formula; space group; case; method; remark; E_f [eV]
HfTi2SnS8; P2/m; neutral O interstitial, 24-atom cell, from the pure elements; rev-vdW-DF2; -; -1.33
As1 Nb5 P5 Ta1; P1; neutral P_i defect, relative to the pure elements, supercell of 48 atoms; vdW-DF3-opt2; doubtful: it includes the strain energy of another functional's geometry; 2.93
Ga1 Ru3 Ti2; P-3m1; neutral Ti_Ru defect (next to 1 Ga, 6 Ru and 7 Ti), relative to the pure elements, supercell of 36 atoms; DFT (r2SCAN); -; 1.13
Ga6 Hf1 Pt1; R-3m; neutral V_Pt defect, relative to the pure elements, supercell of 32 atoms; DFT (PBEsol); -; 1.94
Ca2Ag4Al5; Fmmm; neutral Ca interstitial, 33-atom cell, from the pure elements; DFT (r2SCAN); -; 0.72
Ag9 Sr1 Zn3; P-1; neutral V_Ag defect (12-fold site), relative to the pure elements, supercell of 26 atoms; DFT (r2SCAN); -; 0.82
Co14 Ir1 Pt1; P4/mmm; neutral Ir_Co defect (site 3 of 5), relative to the pure elements, supercell of 32 atoms; PET-OMat-S (machine-learned potential); -; 0.30
Mo3 Se6 Ta1 Te2; Cm; neutral V_Te defect (next to 1 Mo and 2 Ta), relative to the pure elements, supercell of 24 atoms; DFT (r2SCAN); doubtful: it includes the strain energy of another functional's geometry; 1.78
chalcopyrite CuGaTe2; -; neutral V_Cu defect, relative to the pure elements, supercell of 32 atoms; PET-MAD-S 1.6+D3(BJ) (machine-learned potential); -; 0.16
Mn1 Ni2 Pd9; P4/mmm; neutral Mn_Ni defect, relative to the pure elements, supercell of 48 atoms; N12; doubtful: it includes the strain energy of another functional's geometry; -0.72
Cu3 Ir1 Mg4; P4/mmm; neutral V_Cu defect (site 3 of 3), relative to the pure elements, supercell of 32 atoms; PET-OMat-S (machine-learned potential); -; 0.33
Au2 Cu1 Mg3 Y3; P31m; neutral V_Au defect, relative to the pure elements, supercell of 27 atoms; PET-MAD-S 1.6 (machine-learned potential); -; 2.44
BaCaGeS4; P21/m; neutral Ca vacancy, 56-atom cell, from the pure elements; WC; doubtful: it includes the strain energy of another functional's geometry; 6.89
Fe2PtNi; I4/mmm; neutral Pt vacancy, 32-atom cell, from the pure elements; DFT (PBEsol); -; 2.92
Al6 As1 Sb5; Pmm2; neutral V_Sb defect (site 2 of 3), relative to the pure elements, supercell of 48 atoms; DFT (r2SCAN); doubtful; 3.90
S2 Se6 Sn3 Ta1; P3m1; neutral V_Se defect (site 1 of 6), relative to the pure elements, supercell of 48 atoms; PET-MAD-S 1.6 (machine-learned potential); doubtful: it includes the strain energy of another functional's geometry; 2.09
Ti5In; P-62m; neutral Ti vacancy (next to 2 In and 10 Ti), 36-atom cell, In-rich; PET-OMAD-S (machine-learned potential); -; 1.87
Mg1 Pd12 Zr3; P4/mmm; neutral V_Zr defect (site 2 of 2), relative to the pure elements, supercell of 32 atoms; DFT (r2SCAN); -; 5.20
Ca3MgPd8; Cm; neutral C interstitial, 36-atom cell, from the pure elements; r2SCAN+D3(BJ)-ATM; doubtful; 1.96
As2 In5 N1 P2; Cm; neutral As_P defect (site 2 of 2), relative to the pure elements, supercell of 30 atoms; r2SCAN+D3(BJ)-ATM; doubtful: it includes the strain energy of another functional's geometry; 0.00
In2 Pt5; Cccm; neutral In_Pt defect (site 1 of 3), 28-atom supercell, Pt-rich conditions; DFT (r2SCAN); -; 1.46
Ba1 S8 Ti4; R-3m; neutral V_Ti defect (site 1 of 2), relative to the pure elements, supercell of 26 atoms; MACE-MPA-0 (machine-learned potential); -; 5.37
Ag5Cu2; I4/mmm; neutral Ag vacancy (site 3 of 3), 35-atom cell, Ag-rich; PET-MAD-S 1.6 (machine-learned potential); -; 0.89
Ba1 P2 Zr1; R-3m; neutral Li_i defect, relative to the pure elements, supercell of 28 atoms; TM; doubtful: it includes the strain energy of another functional's geometry; -0.39
Al1 Cr1; Fd-3m; neutral V_Cr defect, 32-atom supercell, Cr-rich conditions; DFT (r2SCAN); -; 2.14
LaIr2Al3; Cmcm; neutral La-on-Ir antisite, 24-atom cell, from the pure elements; PET-MAD-S 1.6 (machine-learned potential); -; 4.28
Mo3 W5; R32; neutral V_Mo defect, 32-atom supercell, W-rich conditions; r2SCAN+SOC; doubtful: it includes the strain energy of another functional's geometry; 4.04
Li1 Mn2 Se6 Zr1; P-3m1; neutral Li_Mn defect, relative to the pure elements, supercell of 30 atoms; PET-OMat-S (machine-learned potential); doubtful: it includes the strain energy of another functional's geometry; -0.28
Ag12 Ga3 Sn1; P4/mmm; neutral V_Ag defect (site 2 of 5), relative to the pure elements, supercell of 32 atoms; DFT (PBEsol); -; 0.59
Al1 Cu1 Ge1; F-43m; neutral Cu_Al defect, relative to the pure elements, supercell of 24 atoms; MS0; doubtful: it includes the strain energy of another functional's geometry; 0.55
Au1 Cs5 O2 Se1; P4/mmm; neutral Se_Au defect, relative to the pure elements, supercell of 36 atoms; DFT (PBEsol); -; 0.06
Ta2NbWCo8; P3m1; neutral Co vacancy (site 4 of 4), 36-atom cell, from the pure elements; hybrid DFT (HSE06); doubtful: it includes the strain energy of another functional's geometry; 1.17